Crystal, Symmetry, Functional, Remark, Unit cell dimension a [Å], Density ρ [g/cm^3], avg. NN distance rNN [Å], Average nearest-neighbor distance around Co (CN = 12) [Å]
Mn3Co, Pm-3m, PBEsol, doubtful, 3.440, 9.125, 2.433, 2.433